1. delta-O3U: DFT (r2SCAN) (remark: has imaginary modes) minimum phonon frequency (negative if imaginary) -298 cm^-1, frequency of the highest phonon mode 861 cm^-1, maximum ωLO(Γ) 798 cm^-1
2. CuMg3Y3Zn2 (P-62m): DFT (r2SCAN) resistivity ρa at T = 300 K 62 μΩ cm, c-axis resistivity at 300 K 28 μΩ cm
3. MgBe2As2 (P-3m1): HSE06 + SOC 600 K thermoelectric power (TEP) without doping -234 μV/K, 900 K thermoelectric power (TEP) without doping -188 μV/K
4. AsBaLi (P-6m2): r²SCAN and r²SCAN+rVV10 refractive index n⊥ for polarisation normal to c 2.706, nc 3.104